Computed values

rVV10 predicts that IF in P21/c has an average F-site bond length (first coordination sphere) of 2.244 angstrom.